{"formula": "tetragonal Sc2GaSn3", "sg": "I4_1/amd", "case": "(101) face, 8.2 Å film", "xc": "LDA", "work function [eV]": 3.95}
{"formula": "orthorhombic Au3Cu2In", "sg": "Cmmm", "case": "(010) face, 19.4 Å film", "xc": "HSE06", "work function [eV]": 4.56}
{"formula": "monoclinic TaAu5", "sg": "C2/m", "case": "(100) face, 17.9 Å film", "xc": "HSE06", "work function [eV]": 4.35}
{"formula": "tetragonal LaCoSi3", "sg": "I4mm", "case": "(100) face, 8.3 Å film", "xc": "r2SCAN", "work function [eV]": 3.87}
{"formula": "rhombohedral Ir3Co", "sg": "R-3m", "case": "(11-20) face, 6.7 Å film", "xc": "PBEsol+SOC", "work function [eV]": 4.78}
{"formula": "hexagonal Ag3CuIn3", "sg": "P6_3/mmc", "case": "(10-11) face, 7.6 Å film", "xc": "HSE06", "work function [eV]": 3.99}
{"formula": "monoclinic Sc6As2S", "sg": "C2/m", "case": "(010) face, 5.6 Å film", "xc": "r2SCAN", "work function [eV]": 3.42}
{"formula": "hexagonal LaCu3Ge2", "sg": "P6_3/mmc", "case": "(10-10) face, 3.5 Å film", "xc": "LDA", "remark": "doubtful", "work function [eV]": 4.11}
{"formula": "tetragonal ordered PdIn0.75Al0.25", "sg": "P4/mmm", "case": "(110) face, 4.4 Å film", "xc": "HSE12", "work function [eV]": 4.54}
{"formula": "tetragonal Nb5CrMn4", "sg": "P4/mmm", "case": "(110) face, 8.6 Å film", "xc": "AM05", "work function [eV]": 4.17}
{"formula": "trigonal Hf2VN3", "sg": "P-3m1", "case": "(10-10) face, 5.4 Å film", "xc": "PBEsol", "remark": "doubtful", "work function [eV]": 3.68}
{"formula": "tetragonal WCo2Pt", "sg": "I-4m2", "case": "(100) face, 7.3 Å film", "xc": "LDA", "work function [eV]": 5.23}
{"formula": "tetragonal Mg2Y", "sg": "I4_1/amd", "case": "(001) face, 20.6 Å film", "xc": "PBEsol", "work function [eV]": 3.18}
{"formula": "ZrGe", "sg": "Cmcm", "case": "(010) surface, 20.1 Å film", "xc": "HSEsol+SOC", "work function [eV]": 3.43}
{"formula": "PdAu3Cu2In3", "sg": "P-62m", "case": "(10-10) surface, 6.6 Å film", "xc": "BLYP", "work function [eV]": 4.26}
{"formula": "tetragonal Ni2CuAl3", "sg": "P4/mmm", "case": "(110) face, 8.2 Å film", "xc": "HSE03", "work function [eV]": 4.76}
{"formula": "Zr2CuZn6", "case": "thin (0001)-oriented layer, about 11 Å thick (on the ordered crystal's own axes), with Mg for the outermost Zn", "xc": "N12", "work function [eV]": 3.81}
{"formula": "Co3Pt2Ni4", "sg": "C2/m", "case": "(110) surface, 9.7 Å film", "xc": "HSE06", "work function [eV]": 4.38}
{"formula": "rhombohedral MgIr2Zn6", "sg": "R-3m", "case": "(11-20) face, 14.6 Å film", "xc": "PBEsol", "work function [eV]": 4.05}
{"formula": "orthorhombic NbNiGe", "sg": "Pnma", "case": "(010) face, 3.7 Å film", "xc": "r2SCAN", "work function [eV]": 4.44}
{"formula": "tetragonal LaNi4Si2", "sg": "I4/mcm", "case": "(101) face, 7.7 Å film", "xc": "r2SCAN", "work function [eV]": 3.55}
{"formula": "Ba2ZnAl2", "sg": "Immm", "case": "(010) surface, 13.7 Å film", "xc": "HSE06", "work function [eV]": 3.08}
{"formula": "rhombohedral LaFe2Si", "sg": "R3m", "case": "(11-20) face, 3.9 Å film", "xc": "mBEEF", "remark": "doubtful", "work function [eV]": 3.92}
{"formula": "tetragonal Ti2PdNi2", "sg": "P4/mbm", "case": "(100) face, 10.1 Å film", "xc": "PBEsol", "work function [eV]": 4.00}
{"formula": "orthorhombic Np", "sg": "Pnma", "case": "(001) face, 5.9 Å film", "xc": "LDA+SOC", "work function [eV]": 3.19}
{"formula": "Rh5Sn", "sg": "Cmmm", "case": "(010) surface, 11.6 Å film", "xc": "N12", "work function [eV]": 4.61}
{"formula": "tetragonal LaHfRh2", "sg": "P4/mmm", "case": "(110) face, 6.9 Å film", "xc": "r2SCAN", "work function [eV]": 3.23}
{"formula": "tetragonal LaNiRhSn2", "sg": "P4/nmm", "case": "(100) face, 6.6 Å film", "xc": "r2SCAN", "work function [eV]": 3.86}
{"formula": "monoclinic CaMgAuIn", "sg": "C2/m", "case": "(110) face, 12.4 Å film", "xc": "HSE12s+SOC", "work function [eV]": 3.87}
{"formula": "Hf2As", "sg": "P-62m", "case": "(10-10) surface, 18.7 Å film", "xc": "PBEsol", "work function [eV]": 4.00}
{"formula": "cubic IrSn2", "sg": "Fm-3m", "case": "(311) face, 5.7 Å film", "xc": "HSEsol", "work function [eV]": 4.68}
{"formula": "tetragonal Sc2ZrZn", "sg": "P4/mmm", "case": "(110) face, 6.8 Å film", "xc": "PBEsol", "work function [eV]": 3.57}